First-principles data

Formula  Space group  Case  Functional  Ionization energy [eV]
MgZn4Se5  P3m1  (11-20) surface  DFT (r2SCAN)  6.0
Bi2SeS2  R-3m  (0001) surface  r²SCAN+D4  6.4
La3AlO6  Cmc21  (110) surface  DFT (r2SCAN)  4.8
Cd2Sn2As3N  C2, No. 5  (001) slab  DFT (r2SCAN)  5.1
InGa2N3  Cmc2_1, No. 36  (010) slab  r²SCAN+rVV10  5.6
SrCa2O3  Immm  (001) surface  DFT (r2SCAN)  4.0